First-principles data

We ran GGA-PBE on PbSnTe2 (R-3m) (remark: doubtful: it includes the strain energy of another functional's geometry) and found that its E_form is -0.3 eV per atom.

When I substituting for Te in rock-salt SrTe (Fm-3m) (1 in 16) is calculated with GGA-PBE, the a-axis lattice constant is 6.710 Å, the avg. dopant–NN distance (6 neighbors) is 3.467 Å and the lattice volume change on a per-atom basis is -0.346 %.

When the (11-20) facet of ordered Ga0.5Al0.5Sb (R3m, rhombohedral) (4.3 Å thick film) is calculated with DFT-LDA, the average nearest-neighbor distance is 2.592 Å, the slab thickness d between the centres of the outermost atoms is 2.769 Å and the shortest interatomic contact is 2.577 Å.

When SnGeSi2O8 (P1, triclinic) is calculated with rigid-ion Morse (force field), the bulk modulus is 3 GPa.

We ran PET-OMat-S (machine-learned potential) on the (0 0 1) facet of MnP-type PtSi (8.9 Å thick film) and found that its surface energy per unit area is 1.4 J m⁻².

When a neutral Cd-site vacancy in Ag3Cd (P6_3/mmc, hexagonal) (supercell size: 24 atoms) is calculated with DFT-LDA (remark: doubtful), the density of states N(E) averaged over approximately E_F ± 0.4 eV is 0.310 states/eV per atom.

When TaW3Si8 (Pmmm, orthorhombic) is calculated with GGA-PBE, the a-axis lattice constant is 3.240 Å, the lattice parameter b is 6.489 Å and the unit-cell parameter c is 7.952 Å.

When the (010) surface of In3AlAs4 (Cm) (4.2 Å film) is calculated with HSE06@PBE, the calculated direct gap E_g,dir is 2.349 eV.

When the (0 0 1) facet of MnTe2 (Pa-3, cubic) (10.1 Å thick film) is calculated with GGA-PBE (remark: doubtful), the density of states N(E) averaged over approximately E_F ± 0.2 eV is 0.591 states/eV per atom and the degree of spin polarisation around E_F is 0.49 %.

When HfZr3Si2N8 (Pm, monoclinic) is calculated with GGA-PBE (remark: doubtful), the directionally averaged hole effective mass (harmonic mean) is 2.824 mₑ.

When a (110) film of HfNiSi (≈10-Å-thick layer with the outermost Hf substituted by Pd, indices in the ordered crystal's lattice basis) is calculated with GGA-PBE, the E_vac − E_F is 4.6 eV.

When a sheet of MoSe2 is calculated with GGA-PBEsol, the E_vac − E_VBM is 5.4 eV.